crystal & symmetry & functional & average plasma frequency [eV] \\
\hline
Ti$_{5}$Tc$_{3}$ & P4/mmm & r2SCAN, from the Fermi surface & 3.89 \\
CsPtTl4 & Pmma & r2SCAN, from the Fermi surface & 2.85 \\
LiSrGe$_{2}$ & Pnma & r2SCAN, from the Fermi surface & 3.15 \\
Li6Sr5 & Cmmm & r2SCAN, from the Fermi surface & 3.76 \\
NbAl3 & Pm-3m & r2SCAN+rVV10, from the Fermi surface & 5.76 \\
Ba$_{2}$PbBiO$_{6}$ & C2/m & r2SCAN, from the Fermi surface & 3.42 \\
NaPb4S5 & Immm & r2SCAN+rVV10, from the Fermi surface & 2.47 \\
CeFe2GeC & Cmcm & r2SCAN, from the Fermi surface & 0.65 \\